Calculated properties

According to HSE06 hybrid DFT, the N-Ta pair (N$_{\mathrm{O}}$–Ta$_{\mathrm{Hf}}$) in monoclinic hafnium oxide (4-fold Hf-coordinated O site, mean distance 2.20 Å, total magnetic moment 0 μB for q = 0 and 1 μB for q = -1) (remark: such barriers missed their lab check, and real ones can be far lower) has a classical barrier to electron trapping by the defect in charge state 0, from configuration-coordinate curves of 0.01 eV and an activation barrier for capture of an electron at charge 0, Marcus model of 0.01 eV.